{"compound": "LaRuNAs", "space_group": "No. 129", "method": "HSEsol", "computed band gap [eV]": 0.00}
{"compound": "UIr2Ge2 (100) surface", "space_group": "No. 129", "system": "d_slab = 8.3 Å", "method": "PET-OMat-S (machine-learned potential)", "remark": "not the ground state", "surface energy [J/m²]": 1.17}
{"compound": "LiNbO3-type MgSnO3 (11-20) surface", "system": "d_slab = 10.5 Å", "method": "rigid-ion Morse (force field)", "surface energy [J/m²]": 2.01}
{"compound": "Ba6PdAg5", "space_group": "No. 65", "method": "HSE06", "remark": "doubtful: it includes the strain energy of another functional's geometry", "E_form [eV/atom]": -0.28}
{"compound": "ScNbGe", "space_group": "No. 129", "method": "PBEsol", "computed band gap [eV]": 0.00}
{"compound": "BaLaAu2Sn2", "space_group": "No. 164", "method": "N12", "remark": "doubtful: it includes the strain energy of another functional's geometry", "E_form [eV/atom]": -0.73}
{"compound": "Y2Pd6P3", "space_group": "No. 157", "system": "As at the P position (AsP), 1 in every 9 substituted", "method": "r²SCAN", "length of lattice vector a [Å]": 7.254, "unit cell dimension c [Å]": 4.148, "⟨dNN⟩ (dopant site, 5-fold coordination) [Å]": 2.489, "change in average atomic volume [%]": 0.830}
{"compound": "Nb2Mo3N5", "space_group": "No. 187", "method": "r²SCAN", "length of lattice vector a [Å]": 2.905, "unit cell dimension c [Å]": 14.21}